Computed values

Within r2SCAN, a neutral Si antisite on the Ge site (Si_{Ge}) (next to 4 Ge) in Ge2Si (space group Pmn21) (24-atom supercell, Ge-rich conditions) (remark: doubtful) is found to have a ΔEf of 0.0 eV.
Within PBE, B substituting for N (B_{N}) (site 1 of 3) in TiHf3CN3 (space group R3m) (dopant: B, 8.33%) is found to have an electronic density of states near the Fermi level (within about 0.4 eV) of 0.293 states/eV per atom.
A two-dimensional structure of germanium monoselenide was studied in LDA, where its lattice parameter a equals 3.910 Å, its b equals 4.002 Å, its mean nearest-neighbor separation equals 2.491 Å, its vertical height h between the lowest and highest atoms equals 2.622 Å and its mean nearest-neighbour (NN) distance of selenium for a coordination number of 5 equals 2.742 Å.
Cl substituting for Se (site 2 of 5) in Hf2Sn2S3Se5 (space group Pm) (1 in 10) was studied in r2SCAN+D3(BJ) (remark: doubtful), where its net spin magnetization integrated over the cell equals 0.483 μ_B and its maximum local spin moment equals 0.086 μ_B.
Within PBEsol, a neutral H interstitial in Ti5Ge3 (space group P63/mcm) (32-atom cell) is found to have a max. displacement of host atoms of 0.010 Å.
NaLuSSe (space group I41md) was studied in HSE06@PBE, where its calculated Eg equals 2.9 eV.
Within AM05, a neutral W antisite on the Mo site (W_{Mo}) in ordered W0.875Mo0.125 (space group P-4m2) (32-atom supercell, Mo-rich conditions) (remark: doubtful: it includes the strain energy of another functional's geometry) is found to have a ΔEf of -0.1 eV.
Within r2SCAN, Hf3As2S3 (space group P-62m) is found to have an electronic density of states near the Fermi level (within about 0.4 eV) of 0.130 states/eV per atom.
Within PBE+D3(BJ), the (11-20) facet of ordered CdS0.6Se0.4 (space group R3m) (8.5 Å thick) (remark: doubtful: it includes the strain energy of another functional's geometry) is found to have a γ_surf of 0.5 J/m2.
P substituting for C (P_{C}) in TaTiC2 (space group R-3m) (1-in-14 replacement) was studied in MACE-MPA-0 (machine-learned potential), where its substitutional energy equals 0.9 eV.
A two-dimensional structure of h-gallium(II) telluride (3-layer) was studied in PBE, where its E_vac − E_CBM equals 3.9 eV.
Within PET-OMAD-S (machine-learned potential), the (110) facet of tetragonal molybdenum digermanide (9.4 Å thick) is found to have a γ_surf of 1.6 J/m2.
Within PBEsol, ordered GaP0.2As0.8 (space group R3m) is found to have an E_form of -0.3 eV/atom.
Within r2SCAN+rVV10, the (001) surface of MgZnO2 (space group I41/amd) (10.6 Å film) is found to have an E_vac − E_CBM of 2.7 eV.
Within PBE, the (11-20) surface of Cs2O (space group R-3m) (8.5 Å film) is found to have a mean nearest-neighbor separation of 2.677 Å, a film thickness (nucleus to nucleus) of 6.894 Å and a shortest interatomic distance of 2.618 Å.
Within PBE, the (11-20) facet of AlZnScO4 (space group R3m) (6.5 Å thick) (remark: doubtful: it includes the strain energy of another functional's geometry) is found to have a γ_surf of 0.2 J/m2.